Calculated properties

amorphous In-Ga-Zn oxide (In:Ga:Zn = 3:2:1), In atom (with a share of the trapped electrons; neighbours O at 2.15, 2.18 and 2.33 Å; nearest metal In at 3.02 Å; 4.11 Å from the defect) at an O vacancy holding one H (charge -1; as H on metal; the missing O was bonded to 1 In, 1 Ga and 2 Zn; nearest metals Ga at 1.8 Å, Zn at 2.1 Å, In at 2.4 Å, Zn at 2.7 Å and Ga at 3.2 Å) | HSE06 ΔSCF on r2SCAN geometries (remark: not checked against measurements; a learned potential made the glass; it may ionize in a larger cell; metals trap two of the electrons, and in HSE06 such forms are almost never as stable as charge +1; without the cell's charged background, about 0.2 eV higher per unit of positive charge) | In 3d core-level binding energy shift relative to the In average in the defect-free film: -0.83 eV
amorphous indium-zinc oxide (2:1 In:Zn), In atom (neighbours O at 2.04, 2.12, 2.14 and 2.36 Å; H at 1.81 Å; nearest metal In at 3.09 Å; 1.81 Å from the defect) at an O vacancy holding one H (charge +1; as H on metal; the missing O was bonded to 3 In; nearest metals In at 2.0 Å, In at 2.3 Å, In at 2.4 Å, In at 3.1 Å and In at 3.2 Å) | r2SCAN ΔSCF (remark: not checked against measurements; a learned potential made the glass; the structure isn't a minimum in HSE06; without the cell's charged background, about 0.2 eV higher per unit of positive charge) | In 3d core-level binding energy shift relative to the In average in the defect-free film: 0.52 eV